Computed values

Crystal	Space group	Case	Theory	Remark	Classical capture barrier from the configuration-coordinate curves (electron capture at charge +2) [eV]	Marcus capture barrier (electron capture at charge +2) [eV]
monoclinic HfO2	P21/c	Sn on Hf's site next to a vacancy of O, on the O site with 3 Hf neighbours at a mean 2.08 Å, net spin 0 μB at charge +2 and 1 μB at charge +1, in a metastable form at charge +1	HISS	one charge is never the lowest (negative U); such barriers missed their lab check, and real ones can be far lower	0.24	0.09